Q: What does r2SCAN+rVV10 give for LaPu2S6Tl3 (space group No. 12)?
A: The maximum spin moment within an atomic sphere is 4.71 μB.

Task: estimate the r2SCAN result for Ge2IrPd3 (space group No. 72).
Answer: principal component of the electric field gradient at the germanium site -8.91 ×10²¹ V/m², EFG asymmetry (Ge) 0.54, Ge quadrupolar coupling magnitude 42.2 MHz and frequency of the uppermost Ge NQR line 6.87 MHz

Q: What does r2SCAN give for CuRh3Sr2 (space group No. 166)?
A: The G is 39.3 GPa, the Young's modulus E is 104 GPa, the Poisson's ratio is 0.33, the crystallographic density D_x is 8.07 g/cm3, the hydrostatic bulk modulus is 98.9 GPa and the universal anisotropy index (5G_V/G_R + K_V/K_R − 6) is 0.22.

Q: What does r2SCAN give for BGe6Ta10 (space group No. 162)?
A: The G is 119 GPa, the Young's modulus E is 302 GPa, the Poisson's ratio is 0.27, the crystallographic density D_x is 14 g/cm3, the hydrostatic bulk modulus is 217 GPa and the universal anisotropy index (5G_V/G_R + K_V/K_R − 6) is 0.19.

Q: What does r2SCAN give for Ta2Cr3Si (space group P63/mmc)?
A: The Ta-5d N(E_F) per eV per Ta atom is 0.29, the Cr-3d N(E_F) per eV per Cr atom is 0.33 and the Si-3p N(E_F) per eV per Si atom is 0.092.

Q: What does r2SCAN+rVV10 shifted to the HSE06 gap give for Cl8Ga2Pa (space group No. 12)?
A: The absorption threshold for vertical transitions at α = 1 μm⁻¹ is 3.68 eV, the calculated optical absorption onset relative to E_g is 0.61 eV, the absorption threshold for vertical transitions at α = 10 μm⁻¹ is 5.26 eV, the absorption coefficient at 589 nm from direct transitions is 0.00 per μm and the ideal solar cell efficiency for a 0.5 μm thick absorber with direct absorption only is 0.8 %.

Task: estimate the r2SCAN+rVV10 result for BaEuI4 (space group C2/c).
Answer: E_above_hull 37 meV atom⁻¹, cohesive energy of the solid 3.68 eV atom⁻¹, crystallographic density D_x 4.89 g/cm3 and formation energy with SOC -1.919 eV atom⁻¹

Q: What does r2SCAN give for HfNiB3 (space group Cmcm)?
A: The principal component of the electric field gradient at the hafnium site is -8.23 ×10²¹ V/m², the EFG asymmetry (Hf) is 0.44, the Hf quadrupolar coupling magnitude is 671 MHz, the frequency of the uppermost Hf NQR line is 141 MHz, the principal component of the electric field gradient at the nickel site is 1.72 ×10²¹ V/m² and the EFG asymmetry (Ni) is 0.72.

Q: What does r2SCAN give for Ta4AuAlC2 (space group P-6m2)?
A: The average Bader charge of Ta is 1.34 e, the average Bader charge of Au is -1.11 e, the average Bader charge of Al is -0.18 e and the average Bader charge of C is -2.03 e.

Task: estimate the r2SCAN+U result for BaCo2V2O8 (space group I41/acd).
Answer: magnetic moment per atom 0.00 μB per atom

Q: What does r2SCAN shifted to the HSE06 gap give for Si (space group P21/m)?
A: The calculated optical absorption onset relative to E_g is 1.23 eV, the absorption threshold for vertical transitions at α = 10 μm⁻¹ is 2.77 eV, the absorption coefficient at 589 nm from direct transitions is 1.3 per μm and the ideal solar cell efficiency for a 0.5 μm thick absorber with direct absorption only is 10.0 %.

Q: What does r2SCAN give for CaGePt (space group No. 14)?
A: The CIELAB lightness L* is 76, the CIELAB a* is 2, the CIELAB b* is 3 and the C*_ab is 3.